formula & space group & lab value & theory & calculated lowest direct bandgap [eV] \\
\hline
aluminum fluoride (AlF3) & R32 & AlF3 (R-3c): band gap 11.0 eV (approximate value) & r2SCAN & 8.45 \\